First-principles data

## Cd₃Zn₂Se₂Te₃ [Imm2, #44], under biaxial strain of -1% in the (010) plane
DFT-PBEsol results
lowest zone-center optical phonon frequency (negative if imaginary): 25.85 cm-1

## Ga₅N₂As₂Sb [R3m, #160]
DFT (r2SCAN) results
lowest zone-center optical phonon frequency (negative if imaginary): 39.04 cm-1

## NaS₂F₂ [C2/m, #12]
DFT-PBEsol results
lowest zone-center optical phonon frequency (negative if imaginary): -77.54 cm-1

## Re₃Ru₅ [P6̄m2, #187]
DFT-PBEsol results
lowest zone-center optical phonon frequency (negative if imaginary): 62.92 cm-1
e-ph resistivity at 300 K (I ∥ ab): 9.702 μΩ·cm
phonon contribution to the c-axis resistivity at 300 K: 13.32 μΩ·cm
electron-phonon interaction constant lambda: 0.490
average distance an electron travels between collisions at 300 K: 7.337 nm

## L10 VIr [P4/mmm, #123]
DFT-PBEsol results
lowest zone-center optical phonon frequency (negative if imaginary): 178.6 cm-1

## Ag2AlBS4 [I-4], -0.75% biaxial strain in the (001) plane
DFT-PBEsol results
lowest zone-center optical phonon frequency (negative if imaginary): 35.81 cm-1
ε_∞ (isotropic average): 7.066
n_avg (long-wavelength limit, mean over directions): 2.658
linear birefringence (e-ray index minus o-ray index): -0.088

## CdHgSSe [R3m, #160]
MACE-MPA-0 (machine-learned potential) results
lowest zone-center optical phonon frequency (negative if imaginary): 22.08 cm-1

## MgIrGa [I4mm, #107], under biaxial strain of +2% in the (001) plane
BLYP results
lowest zone-center optical phonon frequency (negative if imaginary): 130.8 cm-1

## Ba₂As [I4/mmm, #139]
DFT (r2SCAN) results
lowest zone-center optical phonon frequency (negative if imaginary): -27.39 cm-1

## Ba₂CoIn [R3m, #160]
DFT-PBEsol results
lowest zone-center optical phonon frequency (negative if imaginary): 44.48 cm-1

## HgGeF₆ [R3̄, #148]
PET-MAD-S 1.6 (machine-learned potential) results
lowest zone-center optical phonon frequency (negative if imaginary): 96.92 cm-1

## Ag2CuGaF6 [C2/m]
hybrid DFT (HSE06) results
remark: doubtful: it relaxed to a cell whose proportions differ from the given one's by over 8%
lowest zone-center optical phonon frequency (negative if imaginary): 17.38 cm-1